{"compound": "O6Pb2TiZr", "space_group": "R3m", "system": "C interstitial", "method": "DD-RSH-CAM", "remark": "a lower state may be missing; a further charge may be stable; this method missed its lab check", "highest stable charge [e]": 4, "lowest stable charge [e]": -2}
{"compound": "2H-WS2", "space_group": "P63/mmc", "system": "Ce on W's site", "method": "r2SCAN+rVV10 with HSE06 band edges", "remark": "a lower state may be missing; not checked against measurements", "highest stable charge [e]": 0.00}
{"compound": "tetragonal PbTiO3", "space_group": "P4mm", "system": "Zr on Pb's site", "method": "DD-RSH-CAM", "remark": "a further charge may be stable", "highest stable charge [e]": 2, "lowest stable charge [e]": 0.00}
{"compound": "alpha-Ga2O3", "space_group": "R-3c", "system": "substitutional Fe impurity at the Ga site", "method": "r2SCAN with HSE06 band edges", "remark": "a further charge may be stable; this method missed its lab check", "highest stable charge [e]": 2, "lowest stable charge [e]": -1}
{"compound": "CuAu-ordered AlAs2Ga", "space_group": "P-4m2", "system": "substitutional Ge impurity at the Ga site, ordered alloy", "method": "r2SCAN with HSE06 band edges", "remark": "a further charge may be stable; this method missed its lab check", "highest stable charge [e]": 1, "lowest stable charge [e]": 0.00}
{"compound": "GaInO4Zn", "space_group": "R3m", "system": "substitutional Cd impurity at the Ga site", "method": "DD-RSH-CAM", "remark": "a lower state may be missing; the carriers may be the host's own; a charge may not be stable; a further charge may be stable; this method missed its lab check", "highest stable charge [e]": 1}
{"compound": "zincblende GeSi", "system": "C interstitial", "method": "DD-RSH-CAM", "remark": "a lower state may be missing; this method missed its lab check", "highest stable charge [e]": 1, "lowest stable charge [e]": -1}
{"compound": "α-As2Se3", "system": "substitutional B impurity at the Se site, Wyckoff position 4e, coordinated by 2 As at 2.41 Å on average", "method": "r2SCAN+rVV10 with HSE06 band edges", "remark": "a lower state may be missing", "highest stable charge [e]": 1, "lowest stable charge [e]": -1}
{"compound": "wurtzite ZnO", "space_group": "P63mc", "system": "interstitial Mn", "method": "r2SCAN with HSE06 band edges", "remark": "a lower state may be missing; a charge may not be stable; a further charge may be stable", "highest stable charge [e]": 4}
{"compound": "zincblende AlSb", "system": "substitutional F impurity at the Sb site", "method": "r2SCAN+rVV10 with HSE06 band edges", "remark": "a further charge may be stable", "highest stable charge [e]": 2, "lowest stable charge [e]": -2}
{"compound": "rutile O2Sn", "space_group": "P42/mnm", "system": "substitutional Mo impurity at the Sn site", "method": "r2SCAN with HSE06 band edges", "remark": "a further charge may be stable", "highest stable charge [e]": 2, "lowest stable charge [e]": 0.00}
{"compound": "AsGeSe", "space_group": "Pnna", "system": "substitutional Br impurity at the Se site", "method": "r2SCAN+rVV10 with HSE06 band edges", "remark": "a further charge may be stable; this method missed its lab check", "highest stable charge [e]": 1, "lowest stable charge [e]": -1}